Compound & Symmetry & Method & Excess enthalpy over a mechanical mixture of C2 Zn2Sn2AsSb3 and C2 Zn2Sn2AsBi3 [meV/atom] \\
\hline
Zn2Sn2AsBi2Sb & P1 & HSE06 hybrid DFT & -0.313 \\
Zn2Sn2AsBiSb2 & C2 & HSE06 hybrid DFT & -1.374 \\